At the r2SCAN-D4//ωB97X-D3(BJ) level, gaseous FeH2 (name: iron dihydride) shows an adiabatic electron affinity of 1.26 eV.
According to rev-vdW-DF2, the transition state for B diffusion into Rh(110) (boron coverage 1.6 nm⁻², connecting the most favorable sites at most 2.15 Å and 2.15–4.3 Å beneath the surface) has a height of B above the clean surface's top atoms of -3.41 Å, a distance from B to the nearest Rh of 1.88 Å and a Bader charge of B of 0.61 e.
According to PBEsol on r2SCAN geometries, an Rh atom inserted into amorphous Na₂Si₂O₅ (q = +1, EF = Eg/2 above the VBM, average of the lowest-energy sites of all cells) (remark: not checked against measurements; a learned potential made the glass) has a solution energy (against bulk Rh) of 2.70 eV and a solution energy (against a free Rh atom) of -3.97 eV.
At the ωB97X-D3(BJ) level, the gas-phase conversion of Ti(OH)Cl₃ to Ti(OH)₂Cl₂ via protonolysis by H₂O with release of HCl shows a Ti-O distance (new bond in the first product) of 1.77 Å, a Ti-O Mayer bond order (new bond in the first product) of 1.14, a Hirshfeld charge on the Ti in the first product of 0.57 e, a H-Cl distance (new bond in the second product) of 1.28 Å and a H-Cl Mayer bond order (new bond in the second product) of 0.99.